BLYP gives a (001) thin film of NiCoFe (about 12 Å thick (on the ordered crystal's own axes)) a work function of 4.41 eV.
r²SCAN+rVV10 gives neutral interstitial Sn in monoclinic SnGe4SeTe4 (space group Cm, no. 8) (30-atom cell, from the pure elements) a formation energy of 2.12 eV.
GGA-PBEsol gives a (100) film of Sn (about 9 Å thick, with Si for the outermost Sn) a density of states within about 0.2 eV of the Fermi level of 0.623 states/eV per atom.
In the lab, Cr3S4 (C2/m) shows an ordered moment of 2.3 μB (monoclinic, for Cr, neutron diffraction). GGA-PBE gives monoclinic Cr3S4 (space group C2/m, no. 12) (remark: not the ground state) a density of states within about 0.2 eV of the Fermi level of 0.498 states/eV per atom, a spin polarisation near the Fermi level of 44.30 % and a largest spin moment on one atom of 2.929 μB.
GGA-PBEsol gives orthorhombic Al4TaTi (space group Amm2, no. 38) a density of states within about 0.2 eV of the Fermi level of 0.427 states/eV per atom.
GGA-PBEsol predicts that the (11-20) surface of SnCSi (space group P3m1) (7.3 Å film) has a mean distance to the nearest neighbour of 2.066 Å, a distance between the film's outermost nuclei of 6.429 Å and a shortest distance between two atoms of 1.795 Å.
GGA-PBE gives a (11-20) thin film of AlInN2 (about 8 Å thick (on the ordered crystal's own axes), with Y for the outermost In) an ionization energy of 3.38 eV.
r²SCAN+D4 gives the (111) face of cubic Bi2Au (space group Fm-3m, no. 225) (8.2 Å film) (remark: doubtful: it includes the strain energy of another functional's geometry) a surface energy of 0.59 J/m2.
HSE06@PBE gives a (0001) thin film of lithium niobate (about 9 Å thick) a computed smallest direct gap of 6.025 eV.
r²SCAN+D3(BJ) predicts that a Cd-for-Ga substitution in rhombohedral GaInPSb (space group R3m, no. 160) (25% Cd) has a density of states within about 0.4 eV of the Fermi level of 0.150 states/eV per atom.
GGA-PBE gives the (110) face of β-gallium nitride (4.9 Å film) (remark: doubtful: it includes the strain energy of another functional's geometry) a surface energy of 1.92 J/m2.
PBE+D3(BJ) gives the (010) face of orthorhombic cadmium stannate (space group Pbam, no. 55) (10.0 Å film) (remark: doubtful: it includes the strain energy of another functional's geometry) a surface energy of 1.16 J/m2.